Computed values

Calculations on Zr2SnSiTe2 [P-4m2] with r2SCAN yield an electron occupation of the 4d subshell per zirconium atom of 3.1, a normalized first moment of the occupied Zr 4d projected density of states about EF of -2.87 eV, an electron occupation of the 5s subshell per tin atom of 1.3, a normalized first moment of the occupied Sn 5s projected density of states about EF of -8.04 eV, an electron occupation of the 5p subshell per tin atom of 2.7 and a normalized first moment of the occupied Sn 5p projected density of states about EF of -3.66 eV. Calculations on Ga2Au2Ag5 [C2/m] with r2SCAN yield an electron occupation of the 4p subshell per gallium atom of 2.6 and a normalized first moment of the occupied Ga 4p projected density of states about EF of -3.37 eV. Calculations on PuAg2Tl2Se4 [C2/m] with r²SCAN+rVV10 yield an electron occupation of the 6s subshell per thallium atom of 1.9, a DOS-weighted average of E − E_VBM over occupied Tl 6s states of -4.50 eV, an electron occupation of the 6p subshell per thallium atom of 1.0, an electron occupation of the 4d subshell per silver atom of 9.8, a DOS-weighted average of E − E_VBM over occupied Ag 4d states of -3.81 eV and an electron occupation of the 6d subshell per plutonium atom of 2.4. With r²SCAN+rVV10, we obtain for CuO2F2 [C2/m] an electron occupation of the 3d subshell per copper atom of 9.1, a DOS-weighted average of E − E_VBM over occupied Cu 3d states of -2.17 eV, an electron occupation of the 2p subshell per oxygen atom of 3.7, a DOS-weighted average of E − E_VBM over occupied O 2p states of -4.69 eV, an electron occupation of the 2p subshell per fluorine atom of 5.7 and a DOS-weighted average of E − E_VBM over occupied F 2p states of -4.45 eV. With r²SCAN+rVV10, we obtain for NbCrS5 [P21/m] an electron occupation of the 3d subshell per chromium atom of 4.7, a normalized first moment of the occupied Cr 3d projected density of states about EF of -2.28 eV, an electron occupation of the 4d subshell per niobium atom of 3.9, an electron occupation of the 3p subshell per sulfur atom of 4.4 and a normalized first moment of the occupied S 3p projected density of states about EF of -3.64 eV. Calculations on Al3Au7 [P63mc] with r2SCAN yield an electron occupation of the 5d subshell per gold atom of 9.7, a normalized first moment of the occupied Au 5d projected density of states about EF of -5.01 eV, an electron occupation of the 3p subshell per aluminum atom of 2.4 and a normalized first moment of the occupied Al 3p projected density of states about EF of -4.39 eV. Calculations on AuRb3Po [P63/m] with r²SCAN+rVV10 yield an electron occupation of the 4p subshell per rubidium atom of 6.0, a normalized first moment of the occupied Rb 4p projected density of states about EF of -13.22 eV, an electron occupation of the 5d subshell per gold atom of 9.8, a normalized first moment of the occupied Au 5d projected density of states about EF of -4.26 eV, an electron occupation of the 6p subshell per polonium atom of 5.3 and a normalized first moment of the occupied Po 6p projected density of states about EF of -2.53 eV. Calculations on Pa7Te [Fm-3m] with r2SCAN yield an electron occupation of the 6d subshell per protactinium atom of 2.8, a normalized first moment of the occupied Pa 6d projected density of states about EF of -2.18 eV, an electron occupation of the 5f subshell per protactinium atom of 1.7, a normalized first moment of the occupied Pa 5f projected density of states about EF of -1.05 eV, an electron occupation of the 5s subshell per tellurium atom of 1.4 and a normalized first moment of the occupied Te 5s projected density of states about EF of -12.69 eV. Calculations on AlIn4La5 [P4/mmm] with r2SCAN yield an electron occupation of the 5d subshell per lanthanum atom of 2.2, a normalized first moment of the occupied La 5d projected density of states about EF of -1.78 eV, an electron occupation of the 4f subshell per lanthanum atom of 0.1, a normalized first moment of the occupied La 4f projected density of states about EF of -1.00 eV, an electron occupation of the 5s subshell per indium atom of 1.2 and a normalized first moment of the occupied In 5s projected density of states about EF of -5.35 eV. With r²SCAN+U, we obtain for FeSeO4·H2O [C2/c] an electron occupation of the 2p subshell per oxygen atom of 5.0 and a DOS-weighted average of E − E_VBM over occupied O 2p states of -4.51 eV. With r²SCAN+rVV10, we obtain for KBaHI2 [P4/nmm] an electron occupation of the 3p subshell per potassium atom of 6.0, a DOS-weighted average of E − E_VBM over occupied K 3p states of -13.06 eV, an electron occupation of the 5p subshell per barium atom of 6.0, a DOS-weighted average of E − E_VBM over occupied Ba 5p states of -12.04 eV, an electron occupation of the 1s subshell per hydrogen atom of 1.6 and a DOS-weighted average of E − E_VBM over occupied H 1s states of -0.87 eV. With r2SCAN, we obtain for GaNi3Mn [C2/c] an electron occupation of the 3d subshell per manganese atom of 5.6, a normalized first moment of the occupied Mn 3d projected density of states about EF of -2.86 eV, an electron occupation of the 3d subshell per nickel atom of 8.9, a normalized first moment of the occupied Ni 3d projected density of states about EF of -2.01 eV, an electron occupation of the 4s subshell per gallium atom of 1.3 and a normalized first moment of the occupied Ga 4s projected density of states about EF of -7.77 eV. With r2SCAN, we obtain for Sn3Rh4La2 [Cmce] an electron occupation of the 5d subshell per lanthanum atom of 2.1, a normalized first moment of the occupied La 5d projected density of states about EF of -2.76 eV, an electron occupation of the 4f subshell per lanthanum atom of 0.2, a normalized first moment of the occupied La 4f projected density of states about EF of -1.98 eV, an electron occupation of the 4d subshell per rhodium atom of 8.4 and a normalized first moment of the occupied Rh 4d projected density of states about EF of -2.49 eV. Calculations on Ag3Sc3TiTe8 [R-3m] with r²SCAN+rVV10 yield an electron occupation of the 4d subshell per silver atom of 9.9, a normalized first moment of the occupied Ag 4d projected density of states about EF of -4.26 eV, an electron occupation of the 3d subshell per scandium atom of 1.7, a normalized first moment of the occupied Sc 3d projected density of states about EF of -2.67 eV, an electron occupation of the 3d subshell per titanium atom of 2.6 and a normalized first moment of the occupied Ti 3d projected density of states about EF of -2.62 eV. With r²SCAN+rVV10, we obtain for Tl2In2Se3 [C2/m] an electron occupation of the 6s subshell per thallium atom of 1.9, a normalized first moment of the occupied Tl 6s projected density of states about EF of -5.61 eV, an electron occupation of the 6p subshell per thallium atom of 0.9, an electron occupation of the 5s subshell per indium atom of 1.1, a normalized first moment of the occupied In 5s projected density of states about EF of -6.35 eV and an electron occupation of the 5p subshell per indium atom of 1.7. Calculations on Cr2FeNi9 [P4/mmm] with r2SCAN yield an electron occupation of the 3d subshell per chromium atom of 5.2, a normalized first moment of the occupied Cr 3d projected density of states about EF of -2.01 eV, an electron occupation of the 3d subshell per iron atom of 6.6, a normalized first moment of the occupied Fe 3d projected density of states about EF of -3.71 eV, an electron occupation of the 3d subshell per nickel atom of 8.8 and a normalized first moment of the occupied Ni 3d projected density of states about EF of -2.29 eV. Calculations on Rh4Sc5Si6 [Immm] with r2SCAN yield an electron occupation of the 3d subshell per scandium atom of 1.9, a normalized first moment of the occupied Sc 3d projected density of states about EF of -2.02 eV, an electron occupation of the 4d subshell per rhodium atom of 8.4, a normalized first moment of the occupied Rh 4d projected density of states about EF of -3.03 eV, an electron occupation of the 3p subshell per silicon atom of 3.0 and a normalized first moment of the occupied Si 3p projected density of states about EF of -3.35 eV. With r²SCAN+U, we obtain for CoFeSbO6 [P-31c] an electron occupation of the 5p subshell per antimony atom of 1.0, a DOS-weighted average of E − E_VBM over occupied Sb 5p states of -4.91 eV, an electron occupation of the 2p subshell per oxygen atom of 5.0 and a DOS-weighted average of E − E_VBM over occupied O 2p states of -2.94 eV. With r2SCAN, we obtain for Zn4PtLa [Pmma] an electron occupation of the 5d subshell per lanthanum atom of 2.8, a normalized first moment of the occupied La 5d projected density of states about EF of -2.08 eV, an electron occupation of the 4f subshell per lanthanum atom of 0.2, a normalized first moment of the occupied La 4f projected density of states about EF of -1.56 eV, an electron occupation of the 5d subshell per platinum atom of 9.2 and a normalized first moment of the occupied Pt 5d projected density of states about EF of -3.70 eV. Calculations on Bi2Pt2Te [P21/m] with r²SCAN+rVV10 yield an electron occupation of the 5d subshell per platinum atom of 9.0, a normalized first moment of the occupied Pt 5d projected density of states about EF of -3.36 eV, an electron occupation of the 6s subshell per bismuth atom of 1.9, a normalized first moment of the occupied Bi 6s projected density of states about EF of -10.88 eV, an electron occupation of the 6p subshell per bismuth atom of 3.0 and a normalized first moment of the occupied Bi 6p projected density of states about EF of -3.30 eV. With r2SCAN, we obtain for SmHS [P-6m2] an electron occupation of the 5d subshell per samarium atom of 2.0, an electron occupation of the 1s subshell per hydrogen atom of 1.1, a DOS-weighted average of E − E_VBM over occupied H 1s states of -2.70 eV, an electron occupation of the 3p subshell per sulfur atom of 4.7 and a DOS-weighted average of E − E_VBM over occupied S 3p states of -2.26 eV. Calculations on FePCl8 [Pbcm] with r²SCAN+U+rVV10 yield an electron occupation of the 3d subshell per iron atom of 5.8, a DOS-weighted average of E − E_VBM over occupied Fe 3d states of -5.03 eV, an electron occupation of the 3p subshell per phosphorus atom of 2.5, an electron occupation of the 3p subshell per chlorine atom of 5.3 and a DOS-weighted average of E − E_VBM over occupied Cl 3p states of -2.35 eV. With r2SCAN, we obtain for V2La2N3 [C2/m] an electron occupation of the 2p subshell per nitrogen atom of 4.0 and a normalized first moment of the occupied N 2p projected density of states about EF of -4.38 eV. Calculations on ScBa2P2 [Ibam] with r²SCAN+rVV10 yield an electron occupation of the 5p subshell per barium atom of 6.0, a normalized first moment of the occupied Ba 5p projected density of states about EF of -14.52 eV, an electron occupation of the 3d subshell per scandium atom of 2.0, an electron occupation of the 3p subshell per phosphorus atom of 4.6 and a normalized first moment of the occupied P 3p projected density of states about EF of -2.92 eV.